Computed values

## Ge_2O≡Ge• dangling bond with added NH2, near the Al2O3/Ge(001) interface, 0.8 Å into the Ge from interface 1, the upper (001) face of Ge against Al2O3
r2SCAN meta-GGA results
remark: one site in one model; the passivant also bonds to other atoms; this method missed its lab check
bond length N-H (q = 0): 1.016 angstrom
harmonic N–H stretching wavenumber in charge state 0: 3492 cm^-1
N-H stretch wavenumber with anharmonic correction, charge 0: 3342 cm^-1
harmonic ν̃(N–D) for defect charge 0: 2552 cm^-1
anharmonic N-D stretching frequency, charge state 0: 2471 cm^-1

## an N vacancy with added H near the interface of Si3N4 on the polar faces of GaN, 1.4 Å into the GaN from interface 1, the Ga face, (0001), of GaN against Si3N4
r2SCAN meta-GGA results
remark: one site in one model; the passivant doesn't stay bonded at the defect; its depth differs with its charge; this method missed its lab check
bond length N-H (q = +2): 1.033 angstrom
harmonic N–H stretching wavenumber in charge state +2: 3163 cm^-1
N-H stretch wavenumber with anharmonic correction, charge +2: 2928 cm^-1
harmonic ν̃(N–D) for defect charge +2: 2311 cm^-1
anharmonic N-D stretching frequency, charge state +2: 2186 cm^-1

## Si dangling bond (backed by two N and one O) with an added NH2 near the Si4O5N2/Si(001) interface, 4.1 Å into the amorphous Si4O5N2 from interface 1
r2SCAN meta-GGA results
remark: one site in one model; the passivant also bonds to other atoms; this method missed its lab check
bond length N-H (q = 0): 1.015 angstrom
harmonic N–H stretching wavenumber in charge state 0: 3501 cm^-1
N-H stretch wavenumber with anharmonic correction, charge 0: 3353 cm^-1
harmonic ν̃(N–D) for defect charge 0: 2558 cm^-1
anharmonic N-D stretching frequency, charge state 0: 2479 cm^-1

## V_N–H pair near the Al2O3/GaN(0001) heterointerface, 0.9 Å into the GaN from interface 2, the N face, (000-1), of GaN against Al2O3
r2SCAN meta-GGA results
remark: one site in one model; the passivant doesn't stay bonded at the defect; this method missed its lab check
bond length N-H (q = +2): 1.022 angstrom
harmonic N–H stretching wavenumber in charge state +2: 3360 cm^-1
N-H stretch wavenumber with anharmonic correction, charge +2: 3178 cm^-1
harmonic ν̃(N–D) for defect charge +2: 2455 cm^-1
anharmonic N-D stretching frequency, charge state +2: 2358 cm^-1